Simulation summary

[optB88-vdW//rev-vdW-DF2] reaction CH2CHCH2* + O* → CH2CCH2* + OH* on the Mo(111) surface (remark: the same calculation in rev-vdW-DF2 missed its lab check): activation barrier from the separately adsorbed reactants = 1.29 eV
[optB88-vdW//rev-vdW-DF2] the reaction CH3C(CH)CH2* + O* → CH2C(CH)CH2* + OH* on Ru(10-15) (remark: the same calculation in rev-vdW-DF2 missed its lab check): activation barrier from the separately adsorbed reactants = 1.58 eV
[RPBE//rev-vdW-DF2] cyclo[CCHCHCHCHCH]_ad + O_ad → cyclo[CCCHCHCHCH]_ad + OH_ad on the (211) surface of Rh: activation barrier from the separately adsorbed reactants = 1.26 eV